Computed values

At the PW91 level, the Ni₂GeSi(010) surface (P2₁/m, no. 11) (t_film = 6.8 Å) (remark: doubtful: it includes the strain energy of another functional's geometry) shows a surface energy per unit area of 1.6 J m⁻². According to PBEsol, FeScInS₄ (Imma, no. 74) has an electronic DOS in a window of about ±0.4 eV centered on the Fermi energy of 0.433 states/eV per atom, a degree of spin polarisation around EF of -97.37 % and a maximum spin magnetic moment on a single atom of 3.270 Bohr magnetons. According to r2SCAN, Cd_{Al} in Al₂AsSb (P-4m2, no. 115) (on 1 of 16 sublattice sites) has a length of lattice vector a of 4.198 Å, a c-axis lattice parameter of 5.976 Å, an average of the 4 shortest interatomic distances from the doping site of 2.701 Å and a change in cell volume per atom of 0.954 %. At the PBE level, Si₃SnGe₂ (Cm, no. 8) shows an atomic volume of 24 Å3/atom. At the LDA level, a sheet of Hf3ZrS5Se3 (Pm) (1 layer) shows an EA of 5.5 eV. According to PBE, a neutral P vacancy in Al3PAs2 (Imm2) (30-atom cell) has an average outward breathing displacement of the defect's nearest neighbours of -0.201 Å and a largest displacement magnitude among host-lattice atoms of 0.280 Å. At the PBE level, the Ti₂CN(110) surface (P4/mmm, no. 123) (t_film = 8.6 Å) shows an electronic DOS in a window of about ±0.2 eV centered on the Fermi energy of 0.255 states/eV per atom. At the LDA level, CdZn4Te5 (R3m) shows a directional harmonic mean hole mass ⟨1/mh*⟩⁻¹ of 0.222 m_0. At the PBE+D3(BJ) level, Vac_{Nb}⁰ in TaNbS₂Te₂ (P-6m2, no. 187) (24 atoms/cell) shows an average outward breathing displacement of the defect's nearest neighbours of -0.045 Å and a largest displacement magnitude among host-lattice atoms of 0.093 Å. At the r2SCAN level, Nb₂CN (R-3m, no. 166) shows a length of lattice vector a of 3.150 Å and a c-axis lattice parameter of 15.47 Å. At the PBEsol level, Hᵢ⁰ in thorium titanate (C2/c, no. 15) (36 atoms/cell) shows a net spin magnetic moment per cell of 1 Bohr magnetons and a maximum spin magnetic moment on a single atom of 0.182 Bohr magnetons. According to HSE06@PBE, a (10-10)-oriented film of silicon(IV) oxide (~7 Å thick, outermost O replaced by S) has a calculated minimum vertical band gap of 2.635 eV. According to PBE, TiNbInC (P-6m2, no. 187) has an electronic DOS in a window of about ±0.4 eV centered on the Fermi energy of 0.398 states/eV per atom. According to HSE06+D3(BJ), Sᵢ⁰ in dilithium sulfide (I4/mmm, no. 139) (-1% biaxial strain in the (001) plane, 48-atom supercell) has a calculated largest eigenvalue gap in the neighborhood of the Fermi level of 3.607 eV and a calculated gap between the highest occupied and lowest unoccupied levels of 3.607 eV. At the LDA level, TaSiC₂ (P6₃mc, no. 186) shows an electronic DOS in a window of about ±0.4 eV centered on the Fermi energy of 0.347 states/eV per atom. At the HSE06@PBE level, the GeSiO₄(010) surface (Cmmm, no. 65) (t_film = 6.1 Å) shows an EA of 4.9 eV.